Ca₃MgSe₄ (Pm3̄m) was studied in HSE06 (remark: doubtful: it includes the strain energy of another functional's geometry), where its mixing energy relative to MgSe and CaSe in the Fm3̄m structure equals 47.91 meV atom⁻¹.